## LaNiAuGa (space group R3m, No. 160)
r2SCAN results
lowest q = 0 optical phonon frequency ν_opt (minus sign if imaginary): 87.73 cm-1

## SrLi2SiTe4 (space group I-42m), +1.6% biaxial strain in the (001) plane
r2SCAN results
volume per atom: 30.7 Å^3/atom

## α-PbO (space group P4/nmm), -3% uniaxial strain along [001]
rev-vdW-DF2 results
remark: doubtful: the pseudopotential, basis or grid may have caused an error
E_strained − E_unstrained: 1.410 meV atom⁻¹
stress along the uniaxial loading direction (positive for tension): -0.515 GPa

## Z phase (TaCrN)
TPSS results
formation energy: -0.80 eV per atom

## SrAg₂Se₂ (space group P-3m1, No. 164)
optB88-vdW results
harmonic average of the effective mass of holes over crystal directions: 0.240 m_e
Voigt–Reuss–Hill shear modulus: 17.30 GPa
VRH-averaged elastic modulus E: 46.74 GPa
second-order elastic constant C11: 80.05 GPa
second-order elastic constant C12: 41.72 GPa

## Zn2STe (space group R3m)
r2SCAN+D3(BJ) results
calculated band gap: 0.82 eV
measured: ZnS0.5Te0.5 (alloy): band gap = 2.36 eV

## RbCdAsBr₃Cl₃ (space group P1, No. 1)
r2SCAN results
Debye temperature from elastic wave velocities: 133.8 K

## ZrFe₂Ga (space group Fm-3m, No. 225)
PBEsol+DMFT results
long-time d-shell moment in the paramagnet (maximum over sites): 0.789 μ_B
max. d-shell μ_inst: 1.916 μ_B
quasiparticle mass renormalisation: 1.874

## VPd2Cu (space group P4/mmm)
HSE06 results
electronic density of states near the Fermi level (within about 0.2 eV): 0.671 states/eV per atom
average band velocity magnitude at EF: 4.311 10⁵ m/s
Voigt–Reuss–Hill shear modulus: 68.26 GPa
VRH-averaged elastic modulus E: 181.5 GPa
second-order elastic constant C11: 296.0 GPa
second-order elastic constant C12: 108.8 GPa

## Ag2InBS4 (space group I-4)
PBEsol results
remark: doubtful
average electronic part of the relative permittivity: 8.212
directionally averaged lattice thermal conductivity κL at 300 K: 0.852 W/(m·K)
phonon thermal conductivity perpendicular to the c-axis at 300 K: 0.905 W/(m·K)
lattice contribution to the c-axis thermal conductivity at 300 K: 0.745 W/(m·K)
average lattice thermal conductivity of the isotopically pure crystal at 300 K: 0.858 W/(m·K)
zero-frequency electronic refractive index (directional average): 2.866

## AlHfZn (space group I4mm, No. 107)
PBEsol results
volume per atom: 16.7 Å^3/atom

## TiTa₃ (space group P4/mmm, No. 123)
r2SCAN results
volume per atom: 17.7 Å^3/atom